{"compound": "VOCl", "space_group": "Pmmn", "system": "freestanding sheet, 2 layers", "method": "HSE06", "remark": "doubtful: this k-mesh is coarse for a metal", "electron affinity χ [eV]": 4.67}